Calculated properties

At the r²SCAN+rVV10 level, monoclinic PbPdPaSe₃ (space group P2₁/m) shows a 6s-projected electron count per Pb site in the occupied bands of 1.9, a Pb 6s-band center vs. VBM (occupied states) of -8.36 eV, a 6p-projected electron count per Pb site in the occupied bands of 1.7, a 4d-projected electron count per Pd site in the occupied bands of 9.3, a Pd 4d-band center vs. VBM (occupied states) of -2.94 eV and a 6d-projected electron count per Pa site in the occupied bands of 2.5.